Calculated properties

PET-OMat-S+D3(BJ) (machine-learned potential) run on ThSnI6 (space group P-31c), Y substituting for Th, 1 in 4 finished: energy of substitution = 0.32 eV
HSE12 run on chalcopyrite zinc tin nitride(110) surface, 10.0 Å slab finished: calculated E_g^dir = 1.789 eV
r2SCAN meta-GGA run on CaAg2GeS4 (space group I222), (100) surface, 13.5 Å film finished: calculated VBM–CBM gap = 1.38 eV
r2SCAN meta-GGA run on rhombohedral Tl2MnSnCl6(11-20) surface (space group R-3, #148), 7.4 Å slab (remark: not the ground state) finished: magnetic moment = 0.50 μB per atom